Computed values

Cl at the Σ5 (210)[001] symmetric tilt grain boundary in bcc Mo, 1.13 solute atoms per nm² by RPBE (remark: the same calculation in r2SCAN missed its lab check) → segregation energy from its most stable site in bulk Mo (negative if bound) (most stable site) -2.34 eV